DFT results

- acetic acid adsorbed on GaN(0001), with three F for every four top Ga atoms, molecular adsorption, coverage 0.95 nm⁻²: r²SCAN+rVV10 (remark: the slab has an unscreened polarization field; a bond of the surface opens) shortest bond from adsorbate O to surface Ga 1.97 Å, minimum H-bond length, adsorbate O-H···F (H···acceptor distance) 1.37 Å, largest-magnitude change in O-H bond length on adsorption (signed) 0.107 Å, largest-magnitude change in C-O bond length on adsorption (signed) 0.028 Å, maximum change in C–C bond length upon adsorption -0.024 Å